* scandium arsenide ScAs, (001)-oriented film, approx. thickness 14 Å, Ti instead of the outermost Sc: PBEsol work function 4.1 eV
* intermetallic Mg$_{3}$ZnIn (space group C2/m): PBEsol lattice constant a 9.998 Å, lattice constant b 4.412 Å, lattice constant c 9.322 Å, density 4.094 g/cm³, mean distance to the nearest neighbour 2.815 Å, β of the conventional cell 93.00 °
* chromium nickel boride Cr$_{2}$NiB$_{2}$ (space group Immm), Pt-for-Ni substitution (PtNi), substitution level 1/7: HSE06 substitution energy 1.1 eV
* B$_{2}$PSb (11-20) (space group R3m), 10.4 Å slab: rSCAN (remark: doubtful: it includes the strain energy of another functional's geometry) surface energy 1.2 J/m2